Calculated properties

HSE06 run on Rb2KNaPt2C4 in Cm finished: mixing energy relative to RbKPtC₂ and RbNaPtC₂ in the P3m1 structure = -0.049 meV per atom